Crystal, Space group, Functional, Density of states at the Fermi level [per eV per atom]
MgZr3Rh4, R-3m, r2SCAN, 0.76
La2In3Ga, Fmmm, r2SCAN, 0.46
V2Te3, P-1, r2SCAN, 0.26
Hf5N4, I4/m, r2SCAN, 0.44
Fe3GaB, C2/m, r2SCAN, 0.37
K4Cr3Cl10, I4/mmm, r2SCAN+U+rVV10, 0.13
Sn2AsSe, I4_1/amd, r2SCAN+rVV10, 0.35
V12ZnSn3, Pmmm, r2SCAN, 0.54
MgAu2Ga, P6_3/mmc, r2SCAN, 0.21
YMgZn10, Pmmm, r2SCAN, 0.25
MnInTiS3, Cmcm, r2SCAN, 0.34
Zr3AgO, Cmcm, r2SCAN, 0.57
La2Rh3Bi5, Cmc2_1, r2SCAN+rVV10, 0.39
Ta5Mo4Pd, P4/mmm, r2SCAN, 0.64
CaLaSi4, I-4m2, r2SCAN, 0.31
V2Ni5Pt5, C2/m, r2SCAN, 0.90
Y5TiP6, C2/m, r2SCAN, 0.22
V2MnFe, P4/mmm, r2SCAN, 0.40
Nb4SnC2Sb, P-6m2, r2SCAN, 0.53
PdPt6B3, P1, r2SCAN, 0.37
YbNiIn2, Cmcm, r2SCAN, 0.86
Mg4MnNb3N8, R-3m, r2SCAN, 0.35
CaPdGa3, Cmcm, r2SCAN, 0.24
Ru2Rh3Pt3, Immm, r2SCAN, 0.99